Computed values

orthorhombic Cu2 S3 Ti1 (Cmc2₁, #36) by r2SCAN shifted to the HSE06 gap -> n(0) 3.35, high-frequency dielectric constant 11.2, 589 nm refractive index 5.08, optical birefringence (λ → ∞) 0.351, optical anisotropy Δn (589 nm) 0.692, optical absorption edge at 1 μm⁻¹ (direct transitions only) 1.11 eV